Q: What does DFT-HSE06 give for Ba₃SrBi₂S (space group Immm) (remark: doubtful: the cell and its end members may not have kept one structure)?
A: The energy of mixing from Sr4Bi2S and Ba4Bi2S in the I4/mmm structure is -29.48 meV/atom.